| formula | space group | method | maximum polar-mode LO frequency ωLO [cm-1] |
|---|---|---|---|
| FeAlO3 | No. 148 | r2SCAN+U and HSE06 | 782 |